Simulation summary

1. ordered Sr3As1.5P0.5 (space group Cm, no. 8): HSE06 (remark: doubtful: it relaxed to a cell whose proportions differ from the given one's by over 8%) formation enthalpy -1.2 eV atom⁻¹
2. ZrSe (space group P63mc): PBEsol formation enthalpy -0.9 eV atom⁻¹
3. AlIn3O4F4 (space group P3m1): HSE06 formation enthalpy -2.3 eV atom⁻¹
4. LaY3O8 (space group Cm, no. 8): HSE06 formation enthalpy -3.0 eV atom⁻¹
5. Ba2OsH6 (space group Fm-3m): HSE06 formation enthalpy -0.6 eV atom⁻¹
6. NbPt4 (space group I4/m, no. 87): PBEsol formation enthalpy -0.5 eV atom⁻¹
7. cadmium bromide (space group Fm-3m, no. 225): HSE06 formation enthalpy -0.7 eV atom⁻¹ [experimental value: CdBr2 (R-3m): formation enthalpy -314.4 kJ/mol, or -1.086 eV/atom (293 K)]
8. AlB2-type manganese diboride (space group P6/mmm, no. 191): HSE06 formation enthalpy -0.2 eV atom⁻¹ [experimental value: formation enthalpy -94.14 kJ/mol (298 K)]
9. Ba2AuInO4 (space group P4/mmm, no. 123): r2SCAN formation enthalpy -2.1 eV atom⁻¹
10. BaMgSn (space group P4/nmm, no. 129): PET-OMat-S (machine-learned potential) formation enthalpy -0.6 eV atom⁻¹
11. HfPtS2Se2 (space group P3m1, no. 156): RPA@r2SCAN formation enthalpy -1.0 eV atom⁻¹
12. TaSiGe (space group P3212, no. 153): RPA@r2SCAN formation enthalpy -0.3 eV atom⁻¹
13. ZnMoSe4 (space group P2/c, no. 13): PBEsol formation enthalpy -0.2 eV atom⁻¹
14. ordered Sr0.5Ba0.5Al (space group Amm2, no. 38): mBEEF formation enthalpy -0.2 eV atom⁻¹
15. GeIn2S2Te2 (space group R3m, no. 160): optB88-vdW formation enthalpy -0.4 eV atom⁻¹
16. CsAlTe2 (space group C2/c, no. 15): LDA formation enthalpy -0.9 eV atom⁻¹